First-principles data

Off-center Nb on the Co site in cobalt disilicide (Fm-3m) was studied in r2SCAN, where its relaxation volume V_rel calculated with a supercell of 192 lattice sites equals 12.8 Å^3, its nearest defect atom–Si distance equals 2.42 Å, its off-center displacement of the Nb defect atom equals 0.87 Å and its QTAIM charge of the Nb defect atom equals 0.68 e.

tetragonal (P42/nmc) HfO2 with Ce on 6.25% of the cation sites (clamped to the polar phase's (111) plane at -2% biaxial strain, in its own lowest orientation, one quasi-random Hf30Ce2O64 cell) was studied in LDA (remark: the same calculation in r2SCAN+rVV10 missed its lab check; the tetragonal cell is distorted, and is tetragonal only on average), where its average low-frequency dielectric constant at constant strain equals 23.0, its static permittivity normal to the film at fixed strain, with its fourfold axis at about 55° to the film's normal equals 19.8, its smallest principal value of ε_r^S (static) equals 16.9, its second-largest principal static permittivity at constant strain equals 22.8 and its ε_max^S (static, largest principal value) equals 29.2.

Within HSE06 on r2SCAN geometries, a Ga atom (bonded to 4 O; 3.49 Å from the defect) at an O vacancy holding two H (charge +2; as one H on metal and a hydroxyl; the missing O was bonded to 2 In, 1 Ga and 1 Zn; nearest metals Zn at 2.0 Å, Ga at 2.1 Å, In at 2.5 Å, In at 2.9 Å and Ga at 3.2 Å) in amorphous 1:2:1 indium-gallium-zinc oxide (remark: such values missed their lab check; a learned potential made the glass) is found to have a ⁷¹Ga C_Q of 13.5 MHz.

An O atom (bonded to 3 In and 1 Zn; 3.91 Å from the defect) at an O vacancy (charge +2; the missing O was bonded to 1 In and 3 Zn; nearest metals Zn at 2.3 Å, Zn at 2.3 Å, Zn at 2.5 Å, In at 2.5 Å and Zn at 3.0 Å) in indium zinc oxide (amorphous, 1 In per 1 Zn) was studied in LAK on r2SCAN geometries (remark: such values missed their lab check; a learned potential made the glass), where its ¹⁷O quadrupolar coupling constant C_Q equals 1.59 MHz.

gaseous CuO (name: copper monoxide) was studied in binary-encounter-Bethe (BEB) theory on Hartree-Fock orbitals with an ωB97M-V threshold (remark: not checked against measurements; Hartree-Fock's electronic state may differ from DFT's), where its total electron ionization cross section at 70 eV equals 4.44 Å², its total electron ionization cross section at 100 eV equals 4.72 Å², its total electron ionization cross section at 200 eV equals 4.49 Å², its total electron ionization cross section at 500 eV equals 3.21 Å² and its total electron ionization cross section at 1000 eV equals 2.14 Å².

Within r2SCAN+rVV10, the reaction Si-Si + NH3 → Si-NH2 + H-Si of one molecule with one Si-Si bond in a-SiC:H with 42 at.% H (modeled as Si40C44H60) (mean value for 3 representative bonds) (remark: barely checked against measurements; the glass is a bond-switching model; probably about 0.2 eV too low, to judge by coupled cluster on molecules; many such bonds gave no path; at some sites the attacked bond doesn't fully break) is found to have a relative TS energy ΔE_TS (w.r.t. the gas-phase reactant and guest-free glass) of 2.85 eV and an E_act with respect to the molecule's most favorable state next to the bond of 2.55 eV.

gaseous ZrMe2 (name: dimethylzirconium) was studied in PBE0-D3(BJ)//ωB97X-D3(BJ) (remark: not checked against measurements; a ground state's spin is unsure), where its vertical ionization potential equals 6.37 eV, its adiabatic ionization energy equals 6.19 eV, its EA_vert equals 0.49 eV and its EA_adiab equals 0.56 eV.

the gas-phase reaction HfBr(OMe)3 → Hf(OMe)3 + Br was studied in a collision-limit estimate on CCSD(T)//PBE0-D3(BJ) (remark: not checked against measurements), where its log10(k∞,max/s⁻¹) at 200 °C equals -31.4, its log10(k∞,max/s⁻¹) at 300 °C equals -22.6 and its log10(k∞,max/s⁻¹) at 400 °C equals -16.5.

adsorbed layer of H atoms on W(110) (supercell area of 1.14 nm²) was studied in RPBE//rev-vdW-DF2, where its integral formation energy per adsorbate at 0.9 nm⁻², referred to gaseous H2 equals -0.63 eV, its integral formation energy per adsorbate at 2.6 nm⁻², referred to gaseous H2 equals -0.65 eV, its integral formation energy per adsorbate at 5.3 nm⁻², referred to gaseous H2 equals -0.64 eV, its integral formation energy per adsorbate at 7.9 nm⁻², referred to gaseous H2 equals -0.62 eV, its integral formation energy per adsorbate at 10.5 nm⁻², referred to gaseous H2 equals -0.62 eV and its integral formation energy per adsorbate at 14.1 nm⁻², referred to gaseous H2 equals -0.59 eV.

gaseous ZnMe (name: methylzinc) was studied in ωB97M-V//ωB97X-D3(BJ), where its cation relaxation energy (E_relaxed − E_neutral geometry) equals -0.09 eV and its ΔE for anion relaxation from the neutral equilibrium structure equals -0.03 eV.

Within HSE06, a C vacancy near the interface of SiO2 on 4H-SiC(11-20) (6.8 Å inside the 4H-SiC as measured from interface 2, site with 4 bonds to Si) (remark: one site in one model; a metastable level; this method missed its lab check) is found to have an E(0/-1) − E_V in terms of the 4H-SiC valence band edge of 2.81 eV, a thermodynamic charge-transition level ε(0/-1) below the conduction-band minimum of 4H-SiC of 0.33 eV, a trap energy E_T − E_V for the 0/-1 transition, with respect to the a-SiO2 valence band of 4.94 eV, an E_C − E_t (0/-1, a-SiO2) of 2.53 eV, an E(-1/-2) − E_V in terms of the 4H-SiC valence band edge of 2.72 eV and a thermodynamic charge-transition level ε(-1/-2) below the conduction-band minimum of 4H-SiC of 0.41 eV.

Within DD-PBE0, amorphous In-Ga-O (In:Ga = 1:2) containing one interstitial O2 molecule (void-adjacent site where it sits as triplet O2 in charge state 0, neither O bonded to a metal) (remark: a learned potential made the glass; not checked against measurements, and a related check on crystals missed; one site in one model) is found to have a (0/−) acceptor level below the conduction band of 0.94 eV.

The reaction C3H7Cl2Si* + H* → C3H8 + Cl2Si* at a full inhibitor layer of trichloro(propyl)silane (bound by Si(nPr)Cl3 + H* → SiC3H7Cl2* + HCl; 2.6 per nm²) on NH2/NH-terminated amorphous Si3N4 (4.3 NH2/nm², 4.3 NH/nm²) (surface cell area 1.16 nm²) was studied in transition-state theory on HSE06-D3(BJ)//r2SCAN+rVV10 (remark: r2SCAN+rVV10 missed its lab check on layers' densities and losses; its edge-sharing tetrahedra may be unusually reactive; one patch of a glass that a learned potential made; the slab has a lower form; with estimated vibrations), where its decadic logarithm of the rate constant for the forward step in s⁻¹ at 250 °C equals -18.0.

Off-center Cl on the Os site in Os2Al3 (I4/mmm) was studied in LAK + defect scattering theory (remark: not checked against measurements; spin-orbit coupling would change it), where its isotropic average of the dilute-limit defect resistivity per at.% equals 69.6 μΩ cm per at.%.

Within rev-vdW-DF2, the decomposition of surface-bound SiH3F to surface-bound SiH2F and hydrogen adatom on Mo(321) (remark: not checked against measurements) is found to have a reaction energy with each species adsorbed separately of -1.06 eV.

Rh substituting for C in zinc-blende silicon carbide (BTE-RTA, T = 300 K, q = +1, n_def = 1e20 cm⁻³, carrier-phonon scattering not included) was studied in PBEsol (partly with r2SCAN force constants) + T-matrix and Boltzmann transport (remark: the same calculation in r2SCAN missed its lab check on dopants that give free carriers; the defect's scattering is probably a little low; may not be converged in the phonon mesh; from a small supercell, whose images affect the defect strongly), where its phonon frequency at 50% thermal conductivity accumulation equals 4.8 THz and its phonon MFP Λ at κ_cum/κ_L = 50% equals 230 nm.

dissociative electron capture by gaseous SiHF3 to give SiF3 + H⁻ was studied in CCSD(T)//ωB97X-D3(BJ) (remark: not checked against measurements), where its thermochemical reaction threshold ΔE(0 K) equals 3.57 eV.

Within ωB97M-V//ωB97X-D3(BJ), gaseous MoH4⁺ (quartet, rearranged, cation of: molybdenum tetrahydride) (remark: the doublet is spin-contaminated, so the true gap may differ much) is found to have an electronic energy difference E(doublet) − E(quartet) of 0.17 eV.

An O vacancy (charge +1; the missing O was bonded to 2 Ga and 1 Zn; nearest metals Ga at 1.8 Å, Ga at 1.8 Å, Zn at 2.2 Å, Ga at 3.2 Å and In at 3.4 Å) in a-InGaZnO4 at a low density of 5.24 g/cm³ was studied in HSE06 on r2SCAN geometries (remark: not checked against measurements; a learned potential made the glass; this form is never the stable one in HSE06), where its standard deviation of the complete electron paramagnetic resonance line shape from hyperfine coupling to indium, gallium and hydrogen nuclei equals 42.7 mT, its standard deviation of the full EPR spectrum due to In, Ga and H hyperfine splittings excluding the largest-contributing nucleus equals 25.8 mT and its spin PR (fraction of the ~170-atom supercell) equals 0.051.

Within rev-vdW-DF2//r2SCAN+rVV10, CH2F2 adsorbed on Si(100)-(2×1), with one H on each dimer atom (coverage 0.85 per nm², intact) (remark: not checked against measurements) is found to have an adsorption energy (negative if bound) of -0.18 eV.

An O atom (of a hydroxyl; neighbours Ga at 1.86 Å (which has 4 O), Ga at 1.96 Å (5 O); H at 0.982 Å; 0.98 Å from the defect) at interstitial H (charge +1; as a hydroxyl; nearest metals Ga at 2.3 Å, Ga at 2.4 Å, Ga at 2.5 Å, Ga at 2.8 Å and Ga at 3.4 Å) in indium gallium oxide (amorphous, 1 In per 5 Ga) was studied in HSE06 on r2SCAN geometries (remark: such values missed their lab check; a learned potential made the glass; includes a lasting rearrangement of the glass), where its ¹⁷O quadrupolar coupling constant C_Q equals 7.62 MHz and its quadrupolar asymmetry equals 0.28.

an adlayer of Me-amd on Ru/Si-terminated CsCl-type RuSi(110) (0.97 nm² cell, Me-amd: N,N'-dimethylacetamidinate) was studied in r2SCAN+rVV10//rev-vdW-DF2 (remark: not checked against measurements; the surface itself rearranges; at best metastable in rev-vdW-DF2; a forced packing, past saturation), where its adsorbate formation energy, averaged over all adsorbates at 5.1/nm², with respect to CH4(g), NH3(g) and H2(g) equals 5.68 eV.

β-Ga2O3 (C2/m) with Sc on 4.17% of the Ga sites (1.6×10²¹ cm⁻³) (periodic array of neutral dopants, site beside 6 O, at the undoped r2SCAN lattice, site symmetry m) was studied in r2SCAN (remark: not checked against measurements), where its lattice strain along a if the cell were freed equals 0.424 %, its lattice strain along b if the cell were freed equals 0.367 %, its lattice strain normal to a and b if the cell were freed equals 0.214 %, its relative change in lattice parameter per unit dopant concentration equals 2.11 Å^3 and its theoretical lattice-strain component of ΔE_g upon doping equals -0.079 eV.

the Al surface vacancy on Al/Zr-terminated L1_2-Al3Zr(111) (unreconstructed surface) was studied in r2SCAN + transition-state theory with r2SCAN vibrations (remark: this method missed its lab check on pure metals' adatoms), where its log10 D_defect (cm²/s) at 300 °C equals -12.5, its log10 of the mass-transfer surface diffusivity δ_s·D_s in cm^3/s at 100 °C, stoichiometric composition equals -49.4, its log10 of the mass-transfer surface diffusivity δ_s·D_s in cm^3/s at 300 °C, stoichiometric composition equals -35.4 and its log10 of the mass-transfer surface diffusivity δ_s·D_s in cm^3/s at 400 °C, stoichiometric composition equals -31.5.

the gas-phase dissociative ionization e⁻ + MnOCl2 → MnCl2⁺ + O + 2 e⁻ was studied in ωB97M-V//ωB97X-D3(BJ) (remark: not checked against measurements; unsure, as CCSD(T) disagrees), where its thermochemical reaction threshold ΔE(0 K) equals 12.90 eV.

Within ωB97M-V//ωB97X-D3(BJ), the gas-phase dissociative ionization e⁻ + PH2(NMe2) → PH(NMe2) + H⁺ + 2 e⁻ (remark: not checked against measurements) is found to have a thermochemical reaction threshold ΔE(0 K) of 16.59 eV.

Within HSE06 on r2SCAN geometries, a Zn atom (bonded to 4 O; 3.93 Å from the defect) at an O vacancy (charge +2; the missing O was bonded to 1 In, 1 Ga and 2 Zn; nearest metals Zn at 2.1 Å, Zn at 2.2 Å, In at 2.4 Å, Ga at 2.5 Å and In at 3.0 Å) in amorphous 2:1:3 indium-gallium-zinc oxide (remark: such values missed their lab check; a learned potential made the glass; the sign means little, as η is near 1) is found to have a C_Q(⁶⁷Zn) of -9.0 MHz.

Within r2SCAN+rVV10, an O atom (in CO; bonded to C, and to Ti of the surface) of reacted CoCp(CO)2 (split into C5H5Co (on Si and Ti), CO (on Ti) and CO (on Si and Ti)) on bare (001) surface of C54-TiSi2 (0.64 nm⁻² coverage) (remark: the thin slab distorts; the surface is metastable, as it has a lower form; other products may be lower) is found to have a bond distance R(O–C) of 1.30 Å, an O–Ti bond length to the surface of 2.01 Å and a z coordinate relative to the highest non-hydrogen atom of the slab without adsorbate of 1.9 Å.

Within ωB97X-D3(BJ), the transition state of the gas-phase abstraction SiHCl3 + SiH3 → SiHCl2 + SiH3Cl (doublet path) is found to have a bond-breaking Si···Cl distance of 2.39 Å, a Mayer bond order of the breaking Si–Cl bond of 0.60, a Si-Cl distance (forming bond) of 2.42 Å and a Si–Cl Mayer bond order (forming bond) of 0.54.

the gas-phase dissociation SnHBr2 → SnHBr + Br was studied in PBE0-D3(BJ)//ωB97X-D3(BJ) (remark: not checked against measurements), where its ΔE_diss(0 K) equals 2.04 eV.

Within rev-vdW-DF2, the reaction TiCp(NH)Cl2* → Ti(HCl)CpNCl* on N/Ti-terminated TiN(100) (remark: this method missed its lab check; only an estimate, as no saddle converged; the top lies below the separated reactants or products) is found to have an E_TS − E_IS, with the adsorbed reactant as initial state of 2.39 eV.

The step along [-12-10] (that of faces tilted towards (0001)) on the (10-11) surface of Ru (P63/mmc) (unreconstructed, terrace ending in a close pair of planes, one layer high, from the vicinal (20-23) surface with terraces 10.8 Å wide, lowest-energy edge termination in PBEsol, whose least coordinated atom is Ru with 7 neighbours, for the Ru atom with 10 neighbours within 3.15 Å) was studied in PBEsol, where its displacement Δz from the ideal bulk site along the outward normal of the vicinal surface equals 0.02 Å, its mean bond strain with respect to the bulk crystal equals -0.7 % and its occupied d-band center relative to the Fermi level equals -2.94 eV.